{"compound": "tetragonal Na2PtH4", "space_group": "I4/mmm, #139", "method": "r²SCAN", "formation energy [eV/atom]": -0.44}
{"compound": "monoclinic Ba2Sr2Ni3O9", "space_group": "C2, #5", "method": "r²SCAN", "largest local moment [μB]": 1.61, "magnetization [T]": 0.00, "energy of the lowest non-ferromagnetic order relative to the ferromagnetic state [meV per magnetic atom]": -1}